DFT results

At the r2SCAN level, the F-decorated V_N near the interface between Si<sub>3</sub>N<sub>4</sub> and the polar Al<sub>0.25</sub>Ga<sub>0.75</sub>N surfaces (3.9 Å into Al<sub>0.25</sub>Ga<sub>0.75</sub>N from its metal-face (0001) plane, which forms interface 1 with Si<sub>3</sub>N<sub>4</sub>) (remark: one site in one model; shallow levels aren't counted) shows an energetically favoured charge state with E<sub>F</sub> at the top of the Al<sub>0.25</sub>Ga<sub>0.75</sub>N valence band of 2 e and a stable charge state for the Fermi level at the Al<sub>0.25</sub>Ga<sub>0.75</sub>N conduction band minimum of 0.00 e.